tetragonal Sr₂NbTiO₆ (I4/m, tetragonal) by SevenNet-l3i5 (machine-learned potential) (remark: without LO-TO splitting) => maximum zone-center phonon frequency (no LO-TO splitting) 708 cm-1
cubic SnTe (tin telluride) (Fm3̄m, cubic), using the GeTe cell parameters by DFT-PBEsol (remark: without LO-TO splitting) => maximum zone-center phonon frequency (no LO-TO splitting) 114 cm-1 [experimental value: unstrained SnTe (rock salt, Fm-3m): zone-centre TO phonon 3.2 meV (4 K)]